{"formula": "Sr4Ti3GeO12", "sg": "P4/mmm, no. 123", "xc": "DFT (r2SCAN)", "total magnetic moment per atom [μ_B/atom]": 0.0}
{"formula": "Hf2ZrO6 (110)", "sg": "P42/mnm, no. 136", "xc": "DFT (r2SCAN)", "surface energy γ [J m⁻²]": 1.3}